Computed values

Crystal, Case, Functional, Remark, Result
clean (100) surface of TiN, "surface Ti atom (bonded to 5 N, and to Cl of the adsorbate; 0.1 Å below the adsorbate-free surface's top heavy atom; one of 2 alike) beside the adsorbed product of the step HfCl3* → HfCl2* + Cl* (earlier: HfCl4 dissociates at its bond to Cl), coverage 0.86 per nm²", PBEsol ΔSCF on r2SCAN+rVV10 geometries, "its lab check passed, but had no case like this; its calibration, in a metal, may not carry over; the product may have lower forms", "core-level Ti 2p3/2 binding energy (from the Fermi level, calibrated to one measured line) 454.79 eV"
clean C54-TiSi2(001), "surface Ti atom (bonded to 8 Si, and to C of the adsorbate; level with the adsorbate-free surface's top heavy atom) beside reacted SiHMe3 (split into C3H9Si (on Si and Ti) and H (on Si and Ti)), coverage 0.64 per nm²", r2SCAN ΔSCF on r2SCAN+rVV10 geometries, "its lab check passed, but had no case like this; the thin slab distorts; the surface is metastable, as it has a lower form; its calibration, in a metal, may not carry over; other products may be lower", "core-level Ti 2p3/2 binding energy (from the Fermi level, calibrated to one measured line) 453.94 eV"
amorphous HfO2 between TiN(001) electrodes with 5.2 more O per nm², Ti atom (bonded to 1 H at 1.78 Å and 6 N at 2.05 to 2.18 Å; bonded to the added H; 2.2 Å into the electrode from the electrode's outer plane) at interstitial H (3.2 Å into the electrode from the electrode's outer plane) in a stack, LAK ΔSCF on r2SCAN geometries, "atoms' shifts narrowly missed their lab check; one small model of the interface; the stack has a lower, rebuilt form", "core-level Ti 2p3/2 binding energy (from the Fermi level, calibrated to one measured line) 455.03 eV; core-level Ti 2p binding-energy shift (relative to the mean line inside the electrode without the defect) 0.10 eV"